At the r2SCAN+U level, LaMnO<sub>6</sub>RhSr in R3 shows an incompressibility of 179 GPa.